First-principles data

DFT-r2SCAN predicts that elemental ruthenium [P6_3/mmc] (under equibiaxial tensile strain in the (0001) plane, relaxed along the normal) has an interatomic distance of the Ru-Ru neighbours stretched most by the load at 0% biaxial strain of 2.704 angstrom, an interatomic distance of the Ru-Ru neighbours stretched most by the load at 0.8% biaxial strain of 2.726 angstrom, an interatomic distance of the Ru-Ru neighbours stretched most by the load at 2% biaxial strain of 2.758 angstrom, an interatomic distance of the Ru-Ru neighbours stretched most by the load at 4% biaxial strain of 2.812 angstrom, an interatomic distance of the Ru-Ru neighbours stretched most by the load at 6% biaxial strain of 2.866 angstrom and an interatomic distance of the Ru-Ru neighbours stretched most by the load at 8% biaxial strain of 2.921 angstrom.
DFT-r2SCAN predicts that RuAl [Pm-3m] (in uniaxial strain normal to (100), lateral lattice held) (remark: run without spin, though a magnetic state lies lower at the highest stress; past the first instability in r2SCAN) has a spacing of the Ru-Ru neighbours stretched most by the load at 18% strain in tension of 3.518 angstrom, a spacing of the Ru-Ru neighbours stretched most by the load at 21% strain in tension of 3.607 angstrom, a spacing of the Ru-Ru neighbours stretched most by the load at 24% strain in tension of 3.696 angstrom, a spacing of the Ru-Ru neighbours stretched most by the load at 27% strain in tension of 3.786 angstrom and a spacing of the Ru-Ru neighbours stretched most by the load at 30% strain in tension of 3.875 angstrom.